{"formula": "Si₂H₆(ads) → 2 SiH₃(ads) on Mo(321) with 6.3 preadsorbed Br atoms per nm²", "case": "1.11 nm² cell", "xc": "RPBE//rev-vdW-DF2", "remark": "an adsorbed state may be short-lived; it may split as it lands; the barrier may be far too high, as the path may not begin at the reactant's lowest pose; the layer rearranges into a higher form than its reference, and a lower one may exist; only an estimate, as no saddle converged; the reactant is unbound in this method, so this means little", "activation barrier from the adsorbed reactant [eV]": 0.62}
{"formula": "rock-salt ZnO with 4.17% of the cations replaced by Li and 2.08% of the O atoms removed for charge neutrality", "case": "stress-free, one quasi-random Zn46Li2O47 cell", "xc": "DFT (PBEsol)", "remark": "not checked against measurements", "lattice constant a [Å]": 4.259}
{"formula": "AlN(10-10) slab with each top Al terminated by a single OH and each top N by a single H", "case": "surface O atom (bonded to 2 H and Al; donating an H bond to F, donating an H bond to O; 0.1 Å above the adsorbate-free surface's top heavy atom) beside intact adsorbed WF6, coverage 1.08 per nm²", "xc": "r2SCAN ΔSCF on r2SCAN+rVV10 geometries", "remark": "its lab check passed, but had no case like this; the surface is metastable, as it has a lower form; partly dissociated, with a bond stretched by over 18%; at best metastable, as a reacted form is lower; a bond of the surface opens", "core-level O 1s binding energy (from the vacuum level of the adsorbate-free surface, calibrated to one measured line) [eV]": 538.72}
{"formula": "CH₃OH adsorbed on Ru(0001) precovered with 1,5-cyclooctadiene at 1.3 molecules per nm²", "case": "1.59 nm² cell, cod: 1,5-cyclooctadiene", "xc": "RPBE//rev-vdW-DF2", "remark": "the same calculation in rev-vdW-DF2 missed its lab check on clean surfaces", "adsorption energy (negative if bound) [eV]": 0.03}